Computed values

At the DFT (PBEsol) level, TiNbGe (I4/mmm) shows a lowest zone-center optical phonon frequency (negative if imaginary) of 114.0 cm⁻¹.
At the r2SCAN meta-GGA level, LaAuSb2 (P4/nmm) (at the lattice parameters of LaCoSb2) shows a lowest zone-center optical phonon frequency (negative if imaginary) of 39.92 cm⁻¹.
At the r2SCAN meta-GGA level, Rb2CaF4 (I4/mmm) shows a lowest zone-center optical phonon frequency (negative if imaginary) of 55.09 cm⁻¹, a ⟨ε∞⟩ of 2.027, an isotropically averaged refractive index n(λ → ∞) of 1.424 and a birefringence Δn (ne − no) of 0.005.
At the r2SCAN meta-GGA level, Ga2BNSb2 (Imm2) shows a lowest zone-center optical phonon frequency (negative if imaginary) of 47.93 cm⁻¹.